First-principles data

| Crystal | Space group | Case | Functional | Work function [eV] |
|---|---|---|---|---|
| Ti2NiSi2(20-1) surface | C2/m, #12 | without spin polarization | r2SCAN meta-GGA | 3.8 |
| BiTeSe4(11-1) surface | P2/m, #10 | - | r2SCAN+D3 | 5.1 |